DFT results

optPBE-vdW gives the (100) surface of BaYb2NiO5 (Immm) (5.5 Å film) (remark: doubtful: the cells may be in different spin or electronic states, so their differences needn't come from the stated change; 4f levels left out) a conduction band minimum below the vacuum level of 2.96 eV.

r2SCAN meta-GGA gives the (001) facet of In6Ir4Ba (I-42m) (film thickness 9.9 Å) a γ_surf of 1.23 J/m².

HISS predicts that Au2Ni (C2/m) has a computed band gap of 0.00 eV.

TM predicts that the point defect In_Ge in Sc4Ge3 (I-43d) (1/12 substitution) (remark: doubtful: the average over energy may be far from the value at the Fermi level itself, and can even change the other way) has an electronic density of states near the Fermi level (within about 0.4 eV) of 0.453 states/eV per atom.

HSE06 hybrid DFT predicts that the point defect Cr_Li in Li2O (lithium oxide) (Fm-3m) (1/32 substitution) has a computed HOMO-LUMO gap of 2.884 eV, a M_tot per cell of 5 μ_B and a maximum atom-resolved spin moment of 4.089 μ_B.

r2SCAN+rVV10+SOC predicts that the point defect Ti_Ta (site 2 of 3) in NbTa6N7 (Pm) (1/12 substitution) has an electronic density of states near the Fermi level (within about 0.4 eV) of 0.249 states/eV per atom.

vdW-DF3-opt1 predicts that the neutral point defect H_i in Sn2TiWS8 (C2/m) (24 atoms/cell) has an electronic density of states near the Fermi level (within about 0.4 eV) of 0.390 states/eV per atom.

HSE06 hybrid DFT gives the neutral point defect V_Cl (site 3 of 3) in Ru2Cl5I (Amm2) (32-atom supercell, referenced to the pure elements) (remark: doubtful: it includes the strain energy of another functional's geometry) an E_form of 1.97 eV.

r2SCAN meta-GGA predicts that Cd substituting for Cu in AgCu (R-3m) (1 in 16) has a unit-cell edge length a of 2.781 angstrom, a cell length c of 13.31 angstrom, an average bond length at the dopant site (12 nearest neighbors) of 2.845 angstrom and a relative change in mean atomic volume of 1.800 %.

r2SCAN meta-GGA gives V5MnFe4 (P4/mmm) (remark: doubtful) a C13 of 48.14 GPa, a C33 of 237.3 GPa, a C44 of 101.5 GPa, a maximum atom-resolved spin moment of 2.903 μ_B, a Poisson's ratio νH in the Hill approximation of 0.158 and a longitudinal sound velocity vl (polycrystalline) of 5.970 km s⁻¹.

GGA-PBEsol predicts that the (010) facet of Al3Zn (C2/m) (film thickness 5.6 Å) has a γ_surf of 1.04 J/m².

HSE06 hybrid DFT predicts that the point defect W_Sn in rocksalt tin(II) telluride (1/16 substitution) (remark: doubtful: it includes the strain energy of another functional's geometry) has an energy of substitution of 3.30 eV.

HSE06 hybrid DFT gives Cs2Rb2Cd4SbAs3 (I4mm) a hole conductivity effective mass (directional harmonic mean) of 0.401 m0 and a ΔH_mix relative to CsRbCd2Sb2 (P4mm) and CsRbCd2As2 (P4mm) of 9.216 meV atom⁻¹.

SevenNet-l3i5 (machine-learned potential) predicts that MnMo5Nb6 (Immm) has a ΔHf of -0.09 eV per atom.

HSE06 hybrid DFT gives the (100) facet of MgK2H4 (I4/mmm) (film thickness 10.0 Å) a γ_surf of 0.36 J/m².

HSE06 hybrid DFT predicts that a neutral La interstitial in SrLaCoH6 (F-43m) (36-atom cell) (remark: doubtful) has a M_tot per cell of 11 μ_B.

mBEEF predicts that Rb2PBr5 (I4mm) has an electron effective mass of 0.65 m0.

HSE06 hybrid DFT gives the point defect Au_Pd (site 1 of 4) in NiPdCo (P3m1) (25% Au doping) (remark: doubtful) a M_tot per cell of 13.33 μ_B.

WC predicts that the point defect P_S in AlCuSSe (Cc) (1/10 substitution) (remark: doubtful: it includes the strain energy of another functional's geometry) has an energy of substitution of 1.84 eV.

r2SCAN meta-GGA gives RhV7 (Im-3m) an electronic density of states near the Fermi level (within about 0.4 eV) of 1.202 states/eV per atom.

rVV10 gives a sheet of SnZrS2Te2 (Pm) (N = 2 layers) (remark: doubtful) a work function of 5.66 eV.

DFT-LDA predicts that Si substituting for In (8-fold site) in In10Sn4Bi (I4/m) (1 in 20) has an electronic density of states near the Fermi level (within about 0.4 eV) of 0.451 states/eV per atom.

r2SCAN+rVV10 predicts that a neutral Zr vacancy (8-fold site) in Zr3PbO8 (I-42m) (24-atom cell, from the pure elements) has an E_form of 17.44 eV.

GGA-PBEsol gives the (010) facet of NiVGe (Pnma) (film thickness 5.4 Å) (remark: doubtful) a γ_surf of 2.47 J/m².